Computed values

Crystal & System & Method & Remark & Equilibrium trap charge state with the Fermi level at E$_v$ of Si$_{0.75}$Ge$_{0.25}$ [e] & Thermodynamically stable charge state at E$_F$ = E$_{CBM}$ in Si$_{0.75}$Ge$_{0.25}$ [e] \\
\hline
N on Si's site near the interface of HfO2/SiO2 on Si0.75Ge0.25(001) strained to Si & 2.7 Å into the Si0.75Ge0.25 from interface 1, the upper (001) face of Si0.75Ge0.25 against SiO2 & r²SCAN & one site in one model; shallow levels aren't counted & 0.00 & -1 \\
a Si vacancy near the interface of pseudomorphic Si0.75Ge0.25 on Si(001) & 0.7 Å into the Si from interface 1, at a site bonded to 4 Si & HISS & one site in one model; shallow levels aren't counted; a nearby site is lower; a lower state of another sort isn't counted & 1 & -2 \\